We ran PBEsol+D3(BJ) on Al4 As1 In1 Sb4 [R3m] (+0.75% uniaxial deformation along [11-20]) and found that its computed VBM–CBM gap is 0.00 eV. When Cd3 Hg2 S4 Te1 [Imm2] (biaxial ε_∥ = +3%, (100) plane) is calculated with DFT (LDA), the computed VBM–CBM gap is 0.00 eV.